DFT results

Ni7AuSn8 (P-3m1) by SevenNet-0 (machine-learned potential) → G_Hill 22.34 GPa, VRH Young's modulus 62.35 GPa, stiffness matrix element C11 115.3 GPa, stiffness matrix element C12 90.02 GPa, stiffness matrix element C13 81.92 GPa, stiffness matrix element C33 168.8 GPa
Ag2CdGeS3Te (P1) by PET-OMAD-S (machine-learned potential) → G_Hill 14.70 GPa, VRH Young's modulus 39.54 GPa, frequency of the highest optical mode at Γ in the computed cell 369.0 cm⁻¹, energy per atom referenced to the Cm atomic arrangement 5.625 meV atom⁻¹, Hill-averaged Poisson ratio 0.345, polycrystalline longitudinal sound velocity 3.395 km/s
OSe2TeY (P4/nmm) by MACE-MPA-0 (machine-learned potential) → G_Hill 23.46 GPa, VRH Young's modulus 61.04 GPa, stiffness matrix element C11 115.6 GPa, stiffness matrix element C12 59.90 GPa, stiffness matrix element C13 31.42 GPa, stiffness matrix element C33 47.67 GPa
Co4Fe4NiPd (P4mm) by SevenNet-l3i5 (machine-learned potential) → G_Hill 58.94 GPa, VRH Young's modulus 161.2 GPa, stiffness matrix element C11 230.0 GPa, stiffness matrix element C12 176.5 GPa, stiffness matrix element C13 193.4 GPa, stiffness matrix element C33 252.7 GPa
AgAu3CuSn3 (P3m1) by PET-OMat-S (machine-learned potential) → G_Hill 15.30 GPa, VRH Young's modulus 42.95 GPa, stiffness matrix element C11 83.20 GPa, stiffness matrix element C12 70.84 GPa, stiffness matrix element C13 57.85 GPa, stiffness matrix element C33 137.2 GPa
Al2Cu3PdZr2 (P3m1) by EAM (force field) → G_Hill 13.05 GPa, VRH Young's modulus 37.58 GPa, stiffness matrix element C11 114.6 GPa, stiffness matrix element C12 109.6 GPa, stiffness matrix element C13 79.48 GPa, stiffness matrix element C33 173.8 GPa
SeSr4Te3 (Cmmm) by PET-MAD-S 1.6 (machine-learned potential) → G_Hill 23.48 GPa, VRH Young's modulus 58.26 GPa, Hill-averaged Poisson ratio 0.241, polycrystalline longitudinal sound velocity 3.817 km/s, isotropic aggregate VS 2.230 km/s, elastic Debye temperature θD 223.6 K
Fe2PtPdNi4 (Pmm2) by EAM (force field) → G_Hill 53.91 GPa, VRH Young's modulus 146.1 GPa, Hill-averaged Poisson ratio 0.355, polycrystalline longitudinal sound velocity 4.608 km/s, isotropic aggregate VS 2.184 km/s, elastic Debye temperature θD 320.4 K
La4TiAsTe2 (P2/m) by MACE-MPA-0 (machine-learned potential) → G_Hill 20.82 GPa, VRH Young's modulus 53.89 GPa, Hill-averaged Poisson ratio 0.294, polycrystalline longitudinal sound velocity 3.465 km/s, isotropic aggregate VS 1.871 km/s, elastic Debye temperature θD 194.7 K
paraelectric LiNbO3 (R-3c) by GGA-PBEsol → G_Hill 95.01 GPa, VRH Young's modulus 236.0 GPa, stiffness matrix element C11 281.2 GPa, stiffness matrix element C12 71.04 GPa, stiffness matrix element C13 99.86 GPa [measured: LiNbO3 (R3c): shear modulus 68 GPa, Young's modulus 170 GPa]
Ag2ZnSiS2Se2 (C2) by PET-MAD-S 1.6 (machine-learned potential) → G_Hill 18.65 GPa, VRH Young's modulus 50.51 GPa, Hill-averaged Poisson ratio 0.354, polycrystalline longitudinal sound velocity 4.085 km/s, isotropic aggregate VS 1.941 km/s, elastic Debye temperature θD 231.1 K
In3Rh (Cmcm) by MACE-MPA-0 (machine-learned potential) → G_Hill 27.81 GPa, VRH Young's modulus 74.11 GPa, energy per atom referenced to the P42/mnm structure 35.33 meV atom⁻¹, Hill-averaged Poisson ratio 0.332, polycrystalline longitudinal sound velocity 3.549 km/s, isotropic aggregate VS 1.778 km/s